First-principles data

When ClCsI₂Sn [Cm, No. 8] is calculated with r2SCAN with spin–orbit coupling, the SOC-induced valence-band spin splitting is 43 meV, the spin-splitting parameter α of the valence band is 2.4 eV Å, the energy separation of the spin-split conduction bands is 100 meV and the conduction-band spin-splitting constant α is 2.8 eV Å.
We ran r2SCAN with spin–orbit coupling on C₁₄H₁₁CsO₄ [C2/c, No. 15] and found that its SOC-induced valence-band spin splitting is 0.00 meV, its spin-splitting parameter α of the valence band is 0.00 eV Å, its energy separation of the spin-split conduction bands is 0.00 meV and its conduction-band spin-splitting constant α is 0.00 eV Å.
When C₈H₁₆Ag₂N₈Pt [P-1, No. 2] is calculated with r2SCAN with spin–orbit coupling, the SOC-induced valence-band spin splitting is 0.00 meV, the spin-splitting parameter α of the valence band is 0.00 eV Å, the energy separation of the spin-split conduction bands is 0.00 meV and the conduction-band spin-splitting constant α is 0.00 eV Å.
When AgBiF₂Se [Cmcm, No. 63] is calculated with r2SCAN with spin–orbit coupling, the SOC-induced valence-band spin splitting is 0.00 meV, the spin-splitting parameter α of the valence band is 0.00 eV Å, the energy separation of the spin-split conduction bands is 0.00 meV and the conduction-band spin-splitting constant α is 0.00 eV Å.